{"formula": "Sc4CNS2", "sg": "P2/m", "xc": "r2SCAN meta-GGA", "intraband plasma frequency [eV]": 3.98, "RMS Fermi velocity [×10⁵ m/s]": 6.12, "resistivity–mean free path product (ρλ) [×10⁻¹⁶ Ω m²]": 19.4, "ωp,min [eV]": 3.49, "maximum plasma frequency [eV]": 4.25, "ρ0λ along the best axis [×10⁻¹⁶ Ω m²]": 17.7}